Calculated properties

r2SCAN+rVV10 gives GaV(P2O7)2 [P-1] a density of 3.19 g/cm³, an energy above competing phases of 31 meV/atom and a cohesive energy of 5.43 eV/atom.
r2SCAN+rVV10 predicts that Cs4TaIn5P8 [I222] has a density of 4.70 g/cm³, an energy above competing phases of 41 meV/atom and a cohesive energy of 3.47 eV/atom.